{"formula": "LaI2", "sg": "I4/mmm", "xc": "r2SCAN+rVV10", "layer thickness between outermost nuclei [Å]": 3.81, "layer strain when freed [%]": 0.0, "layer spacing in the crystal [Å]": 7.01, "shortest contact between layers [Å]": 4.25}
{"formula": "VOTe", "sg": "Pmmn", "xc": "r2SCAN+rVV10", "layer thickness between outermost nuclei [Å]": 5.74, "layer spacing in the crystal [Å]": 9.14, "shortest contact between layers [Å]": 4.19}
{"formula": "Ge3As2P", "sg": "C2/m", "xc": "r2SCAN+rVV10", "layer thickness between outermost nuclei [Å]": 4.82, "layer spacing in the crystal [Å]": 6.74, "shortest contact between layers [Å]": 3.50}
{"formula": "AgHgBr₃", "sg": "Cmc2₁, no. 36", "xc": "r2SCAN+rVV10", "layer thickness between outermost nuclei [Å]": 7.32, "layer spacing in the crystal [Å]": 9.91, "shortest contact between layers [Å]": 3.81}